Computed values

Cu3GeO4 in Cm, No. 8, constrained to the Sn3GeO4 lattice; vdW-DF-cx; net moment: 0.00 μB/atom
SnGe4SiN8 in Pm, No. 6; MACE-MPA-0+D3(BJ) (machine-learned potential); lowest optical phonon at the zone centre (negative if imaginary): 79.71 cm⁻¹
Co2GeSi in P21, +2% uniaxial strain along [100]; CHGNet 0.3.0+D3(BJ) (machine-learned potential); energy relative to the unstrained cell: 1.431 meV/atom; uniaxial stress, positive in tension: 1.841 GPa
In3Cu5O4 in Cm, No. 8; r²SCAN; energy of formation: -0.51 eV/atom
SnGeSeTe in Amm2, No. 38, -1.5% (001) biaxial strain; GGA-PBE; energy relative to the unstrained cell: 5.279 meV/atom; mean in-plane stress, positive in tension: -2.031 GPa
NaSbSeTe in R3m; PET-MAD-S 1.6 (machine-learned potential); volume: 28.9 Å³/atom
4H-Ge, -4.5% (0001) biaxial strain, out-of-plane dimension fixed; GGA-PBEsol; lowest optical phonon at the zone centre (negative if imaginary): 43.46 cm⁻¹
Mg2HfTiO6 in Fm-3m, No. 225; GGA-PBE; lowest optical phonon at the zone centre (negative if imaginary): -305.5 cm⁻¹
LaLuSc2O6 in Pm; GGA-PBEsol; volume: 12.7 Å³/atom
LaTeCl in P4/nmm; r²SCAN; lowest optical phonon at the zone centre (negative if imaginary): 62.74 cm⁻¹
MgHgZnTe3 in P3m1, -3% biaxial strain in the (0001) plane; GGA-PBE; strain normal to the (0001) plane: 2.159 %
InAl2P3 in I-4m2, No. 119; GW (G₀W₀@PBE); theoretical smallest direct gap: 2.506 eV
TaP in I41md, +1.12% shear strain between [100] and [001]; PET-OMAD-S (machine-learned potential); lowest optical phonon at the zone centre (negative if imaginary): 134.2 cm⁻¹
Sn4Si4C5Ge3 in Pm, No. 6, -1.5% (100) biaxial strain; r²SCAN; lattice constant a: 6.423 Å; lattice constant b: 3.479 Å; lattice constant c: 11.90 Å; density: 5.399 g/cm³; mean distance to the nearest neighbour: 2.065 Å; shortest distance from Si to its first shell of neighbours: 1.875 Å
Nd2PdO4 in I4/mmm; r²SCAN (remark: doubtful: it includes the strain energy of another functional's geometry); energy of formation: -2.48 eV/atom
NbRe2 in I4/mmm, No. 139; optB88-vdW; bulk modulus: 295 GPa
InGa5Se4S2 in Cm, No. 8, +2.4% (100) biaxial strain; PBE+D3(BJ); hole mass (harmonic mean over directions): 0.231 m_e; energy relative to the unstrained cell: 4.065 meV/atom; mean in-plane stress, positive in tension: 1.056 GPa
MgCdZn8Se10 in P3m1, No. 156, +1.5% (10-10) biaxial strain; PET-OMAD-S (machine-learned potential); energy relative to the unstrained cell: 3.233 meV/atom; mean in-plane stress, positive in tension: 1.477 GPa
GeSiN2O in P21, +1.5% biaxial strain in the (100) plane, other dimensions held; revPBE+D3(BJ)-ATM; mean electron mass: 0.43 m_e
MgCdIn4S8 in F-43m, No. 216; PET-OMAD-S (machine-learned potential); lowest optical phonon at the zone centre (negative if imaginary): 51.29 cm⁻¹
cubic Laves phase NbCo2, -0.75% (110) biaxial strain; GGA-PBE; density: 9.320 g/cm³; mean distance to the nearest neighbour: 2.494 Å; shortest distance from Nb to its first shell of neighbours: 2.760 Å; longest distance from Nb to its first shell of neighbours: 2.907 Å; strain normal to the (110) plane: 0.583 %
MgZnSe2 in R3m; PET-OMAD-S+D3(BJ) (machine-learned potential); volume: 23.4 Å³/atom
C15 RbBi2; SevenNet-l3i5 (machine-learned potential); volume: 38.0 Å³/atom
Ga4AlAs5 in Cm, +2% uniaxial strain along [010]; PW91; theoretical smallest direct gap: 0.309 eV; vs measured: Al0.2Ga0.8As (alloy, F-43m): band gap = 1.76 eV (film, low temperature, -400 mV bias, photocurrent onset)